First-principles data

orthorhombic YTlBr$_4$ [Cmmm] | DFT (PBEsol) | effective mass of electrons: 0.85 m0